Computed values

## Li3PS2O2 (Fmm2)
PBEsol results
remark: doubtful: the cell and its end members may not have kept one structure
excess enthalpy over a mechanical mixture of I-42m Li3PO4 and I-42m Li3PS4: 75.15 meV per atom